Task: estimate the r2SCAN with spin–orbit coupling result for Ca2CoRh2 (Immm).
Answer: magnetic anisotropy constant 0.52 MJ/m³ and magnetic anisotropy energy 0.32 meV per magnetic atom